Computed values

Q: What does rev-vdW-DF2 give for adsorbed AlH3(N(CH3)3) on CoAl(110) with mixed Al/Co termination and a precoverage of 3.3 PF3 per nm² (A = 0.91 nm²)?
A: The d_max(Al-H) within the adsorbate is 1.93 angstrom.